- LuH2Se2Cl (space group P2_1/m, no. 11): hybrid DFT (HSE06) formation energy from the elements -1.08 eV per atom
- AgAu2Cu9 (space group P-3m1, no. 164): hybrid DFT (HSE06) formation energy from the elements -0.03 eV per atom
- Ga2AlAsN2 (space group P3m1, no. 156): r²SCAN+SOC (remark: doubtful: it includes the strain energy of another functional's geometry) formation energy from the elements -0.45 eV per atom
- InGa3AlSb5 (space group Imm2, no. 44): optB88-vdW (remark: doubtful: it includes the strain energy of another functional's geometry) formation energy from the elements -0.14 eV per atom
- RbCs2OCl (space group P4/mbm, no. 127): hybrid DFT (HSE06) formation energy from the elements -1.34 eV per atom
- Cs2SnCl4I2 (space group I4/mmm): DFT (r2SCAN) formation energy from the elements -1.60 eV per atom
- KInS2 (space group R3m): PET-OMAD-S (machine-learned potential) formation energy from the elements -0.94 eV per atom
- Sr2HgF6 (space group Immm): r²SCAN+D3(BJ)-ATM formation energy from the elements -3.38 eV per atom
- NiSnO3 (space group R3c, no. 161): DFT (PBEsol) (remark: not the ground state) formation energy from the elements -1.26 eV per atom
- V5RhSi2 (space group P-4m2, no. 115): r²SCAN+SOC formation energy from the elements -0.61 eV per atom
- CsHgBrI2 (space group P2_1/m, no. 11): DFT (PBEsol) formation energy from the elements -1.06 eV per atom
- Ag2InAuSn2 (space group P-4m2, no. 115): BLYP formation energy from the elements 0.02 eV per atom